First-principles data

Q: What does HSE06 hybrid DFT give for interstitial H in InGaN2 in I-42d?
A: The (+/0) thermodynamic transition level above the valence band edge is 1.49 eV and the (+/0) thermodynamic transition level below the conduction band edge is 0.01 eV.

Task: estimate the r2SCAN+rVV10 with HSE06 band edges result for antisite selenium on the zinc sublattice in ordered ZnTe0.5Se0.5 in P-4m2, tetragonal (remark: further charges may be stable).
Answer: (+/0) thermodynamic transition level above the valence band edge 0.20 eV, (+/0) thermodynamic transition level below the conduction band edge 1.79 eV, (0/2−) thermodynamic transition level above the valence band edge 1.38 eV and (0/2−) thermodynamic transition level below the conduction band edge 0.61 eV